Calculated properties

trigonal Ce2O6Zr (P-3m1), (0001) biaxial strain, ε = +1.6%; PBE; lattice strain perpendicular to the (0001) planes: -1.756 %